Simulation summary

| Compound | Space group | System | Functional | Remark | Result |
|---|---|---|---|---|---|
| Al3InP4 | No. 215 | yttrium at the indium position (YIn), an ordered alloy, in the growth that favours it most, with chemical potentials relative to the elements of -3 eV for Y and 0 eV for In | r2SCAN with HSE06 band edges | not checked against measurements | formation energy with Fermi level at valence band top (charge 0) 2.12 eV; formation energy with Fermi level in mid gap 2.12 eV |
| reaction Ni(tmeda)Cl2(g) + HCHO(g) → Ni(s) + tmeda(g) + CO(g) + 2 HCl(g) | - | tmeda: tetramethylethylenediamine | ωB97M-V with measured sublimation enthalpies | this method missed its lab check | reaction enthalpy at 298 K 1.18 eV |